First-principles data

We ran GGA-PBEsol on a neutral Se vacancy (next to 3 Mo) in a sheet of NbMo₂Se₆ (27-atom simulation cell) and found that its N(E) within ~0.4 eV of E_F is 0.493 states/eV per atom, its total magnetization of the cell is 0.000 Bohr magnetons and its maximum local spin moment is 0.000 Bohr magnetons.
We ran GGA-PBEsol on a neutral Al vacancy (site 2 of 4) in trigonal WMoPtAl₉ (space group P312) (36-atom simulation cell) and found that its N(E) within ~0.4 eV of E_F is 0.469 states/eV per atom.
When an As dopant on a S site (next to 3 Mg and 3 Pb) in monoclinic Mg₂Pb₃S₃Se₂ (space group C2/m) (1 of 9 replaced) is calculated with LAK (remark: doubtful: it includes the strain energy of another functional's geometry), the substitutional energy is 2.52 eV.
When a tetragonal SrNiGa₃(100) slab (space group I4mm) (t_film = 10.7 Å) is calculated with GGA-PBEsol (remark: doubtful), the N(E) within ~0.2 eV of E_F is 0.583 states/eV per atom.
We ran r²SCAN+SOC on a neutral Pd vacancy (site 2 of 5) in tetragonal ScPd₁₄Au (space group P4/mmm) (32-site supercell, all Δμ = 0 relative to the elemental phases) (remark: doubtful: it includes the strain energy of another functional's geometry) and found that its formation energy E_f is 0.97 eV.
We ran r²SCAN on a neutral In vacancy (site 3 of 4) in Au3Ag5In4 (space group P3m1) (48-atom cell, from the pure elements) and found that its formation energy E_f is 0.08 eV.
We ran r²SCAN on a neutral Mg vacancy in orthorhombic MgCu₂O₄ (space group Imma) (28-atom simulation cell) and found that its N(E) within ~0.4 eV of E_F is 0.420 states/eV per atom, its spin polarisation in the vicinity of the Fermi level is -53.78 %, its total magnetization of the cell is 10 Bohr magnetons and its maximum local spin moment is 0.834 Bohr magnetons.
When monoclinic La₃Cu₂Zn₇ (space group C2/m) is calculated with GGA-PBEsol (remark: doubtful: it relaxed to a cell whose proportions differ from the given one's by over 8%), the N(E) within ~0.4 eV of E_F is 0.617 states/eV per atom, the arithmetic mean of the Voigt and Reuss shear moduli is 26.51 GPa, the polycrystalline Young's modulus (Hill) is 71.39 GPa, the C11 is 112.5 GPa, the C12 is 57.53 GPa and the C13 is 60.55 GPa.
When a Si dopant on an Al site (next to 2 P and 2 Sb) in tetragonal Al₃P₂Sb (space group I4̄m2) (1 of 15 replaced) is calculated with MACE-MPA-0+D3(BJ) (machine-learned potential), the substitutional energy is 0.92 eV.
When a Li dopant on a Cu site in tetragonal SrCuGe (space group P4/nmm) (1 of 8 replaced) is calculated with r²SCAN, the N(E) within ~0.4 eV of E_F is 0.489 states/eV per atom.
We ran HSE on a neutral Mo-on-Pd antisite defect in cubic MoPd₁₂ (space group Im3̄) (Pd-rich limit, 26-atom supercell) (remark: doubtful: it includes the strain energy of another functional's geometry) and found that its formation energy E_f is 0.60 eV.
When a sheet of orthorhombic VOCl (space group Pmmn) (1 ML) is calculated with r²SCAN+D3(BJ), the mean nearest-neighbour distance is 2.099 Å, the thickness between the outermost atoms is 5.240 Å, the lattice constant a is 3.316 Å and the b-axis length is 3.749 Å.
We ran HSE on the (101) surface of FeCu2Al4 (space group I4/mmm) (11.5 Å film) and found that its N(E) within ~0.2 eV of E_F is 0.319 states/eV per atom.
We ran MACE-MPA-0 (machine-learned potential) on monoclinic Ba₃Pd₃Cu (space group C2/m) (remark: without LO-TO splitting) and found that its top zone-centre optical mode is 172 cm⁻¹.
When a tetragonal Zr₂Sb(100) slab (space group I4/mmm) (t_film = 10.2 Å) is calculated with TM, the E_vac − E_F is 3.63 eV.
When the (110) surface of RhAg3Zn4 (space group P4/mmm) (10.8 Å film) is calculated with r²SCAN+D3(BJ)-ATM (remark: doubtful), the N(E) within ~0.2 eV of E_F is 0.319 states/eV per atom.
When a monoclinic MgLu₂TiO₆(010) slab (space group P2₁/c) (t_film = 5.5 Å) is calculated with HSE, the ionization energy is 6.74 eV.
When an orthorhombic La₃Al₂Sn₂(010) slab (space group Immm) (t_film = 6.8 Å) is calculated with GGA-PBEsol, the calculated band-gap energy is 0.00 eV.
We ran OFR2 on a neutral Sc vacancy in ScPd5S (space group P4/mmm) (28-atom cell, from the pure elements) (remark: doubtful: it includes the strain energy of another functional's geometry) and found that its formation energy E_f is 4.60 eV.
When a sheet of monoclinic WSeTe (space group C2/m) (N = 4 layers) is calculated with rev-vdW-DF2, the E_vac − E_F is 4.82 eV.
When monoclinic CaZnP (space group C2/m) is calculated with PET-OMat-S (machine-learned potential), the arithmetic mean of the Voigt and Reuss shear moduli is 28.42 GPa, the polycrystalline Young's modulus (Hill) is 72.86 GPa, the Poisson's ratio (Voigt–Reuss–Hill average) is 0.282, the longitudinal wave speed c_L in a polycrystal is 5.164 km s⁻¹, the transverse acoustic velocity v_T in polycrystalline form is 2.847 km s⁻¹ and the Debye temperature from elastic wave velocities is 339.5 K.
When a cubic MgRhSb(110) slab (space group F4̄3m) (t_film = 10.9 Å) is calculated with r²SCAN, the N(E) within ~0.2 eV of E_F is 0.662 states/eV per atom.
When a neutral In-on-Mg antisite defect (next to 4 In, 6 Mg and 2 Zn) in monoclinic ordered Mg₂.₅Zn₀.₅In (space group C2/m) (32-atom simulation cell) is calculated with r²SCAN, the N(E) within ~0.4 eV of E_F is 0.357 states/eV per atom.
When a Br dopant on a Se site in a sheet of SnZnSSe (dopant: Br, 25%) is calculated with r²SCAN (remark: doubtful), the electron affinity (EA) is 4.87 eV.
We ran GGA-PBEsol on a tetragonal HfTi₃C₂N₂(110) slab (space group P4mm) (t_film = 4.4 Å) and found that its E_vac − E_F is 3.08 eV.
When cubic CrRh₃ (space group Pm3̄m) is calculated with r²SCAN-L, the total magnetization of the cell is 6.184 Bohr magnetons and the maximum local spin moment is 2.324 Bohr magnetons.
We ran HSE on orthorhombic MgCd₂SSe₂ (space group Imm2) and found that its atomic volume is 26.8 Å³/atom.
We ran rev-vdW-DF2 on a neutral Ga vacancy (site 3 of 8) in monoclinic Ga₈P₃As₄Sb (space group Pm) (32-atom simulation cell) and found that its calculated gap between the highest occupied and lowest unoccupied levels is 0.000 eV.
When a B dopant on a Si site in tetragonal CdSiN₂ (space group I4̄2d) (1 of 8 replaced) is calculated with HSE (remark: doubtful: it includes the strain energy of another functional's geometry), the substitutional energy is 4.07 eV.
When a neutral Sr-on-La antisite defect in rhombohedral SrLaPSe (space group R3m) (28-atom simulation cell) is calculated with MS0 (remark: doubtful), the total magnetization of the cell is 0.396 Bohr magnetons and the maximum local spin moment is 0.034 Bohr magnetons.
We ran HISS on the (010) surface of HgSbTeI (space group Cm) (6.4 Å film) and found that its calculated band-gap energy is 1.67 eV.
When the (010) surface of Mg2Cd2S3Se (space group Cm) (10.3 Å film) is calculated with GGA-PBEsol, the γ_surf is 0.46 J m⁻².